Simulation summary

compound & space group & theory & Hill shear modulus [GPa] & polycrystalline Young's modulus (Hill) [GPa] & elastic constant C11 [GPa] & elastic constant C12 [GPa] & elastic constant C13 [GPa] & elastic constant C33 [GPa] \\
\hline
TaErLi & P6₃/mmc, No. 194 & PET-OMat-S (machine-learned potential) & 23.14 & 62.16 & 86.20 & 48.51 & 46.70 & 156.7 \\